Task: estimate the RPBE//rev-vdW-DF2 result for the reaction Rh(CH2CHCHCH2)(Cp)* → Rh(CH2CHCHCH)(Cp)* + H* on Rh(111) precovered with 10.2 O per nm² (cell cross-section 1.57 nm^2) (remark: any barrier to entering the layer is left out).
Answer: energy of the transition state relative to the gas-phase reactant 1.59 eV